Simulation summary

Q: What does r2SCAN give for LaIr3B2 in No. 191?
A: The field gradient Vzz (Ir) is 9.44 ×10²¹ V/m² and the field gradient's asymmetry (Ir) is 0.78.

Task: estimate the r²SCAN + spin-orbit coupling result for LaNi4Pd8 in No. 139.
Answer: orbital moments (spins along c, La) -0.010 μB

Q: What does r²SCAN + spin-orbit coupling give for Ni3Rh3Pt2 in No. 47?
A: The orbital moments (spins along a, Pt) is 0.068 μB and the orbital moments (spins along c, Pt) is 0.102 μB.

Q: What does r²SCAN + spin-orbit coupling give for SrFe2Ga3 in No. 63?
A: The orbital moments (spins along c, Fe) is 0.066 μB and the orbital moments (spins along a, Fe) is 0.057 μB.